Crystal	Symmetry	System	Theory	Remark	CBM effective mass [mₑ]
CaSbAsO6	P312, No. 149	-	r²SCAN	-	0.43
TlInTe5	I-4, No. 82	-	GGA-PBEsol	doubtful	0.15
Ga10AlInP10As2	P1	-	r²SCAN	-	0.26
CdI2-type MgI2	P-3m1, No. 164	-	r2SCAN+D3(BJ)	-	0.49
TiBiAlRuO6	R3, No. 146	-	optB88-vdW	-	4.03
Y2Ga3Al3N8	Pm	-	GGA-PBE	-	0.26
ordered In0.5Al0.5As0.5Sb0.25P0.25	Pm, No. 6	-	DFT-LDA	-	0.07
ordered Ga0.5Al1.5BAs3	P31m, No. 157	-	GGA-PBEsol	doubtful	0.11
SnO2	P63mc	sheet, 1 layer	r2SCAN+D3(BJ)	-	0.35
In2SiGeO7	Imma, No. 74	-	r²SCAN	-	0.27
BiSb3Se2Te4	Cm, No. 8	sheet, 2-layer-thick film	PBE+D4	-	0.09
Bi2Sb4Se6Te3	C2/m, No. 12	sheet, number of layers: 1	PBE+D3(BJ)	-	0.10
K5BaSrSb3	I-4m2, No. 119	-	GGA-PBEsol	-	0.16
MgZnSnO4	Pmc21	-	GGA-PBE	-	0.22
In3Se2S	Cm	sheet, 1 layer	PBE+D3(BJ)	-	0.20
ordered AlP0.375As0.25Sb0.375	Pm, No. 6	-	vdW-DF-C09	-	0.29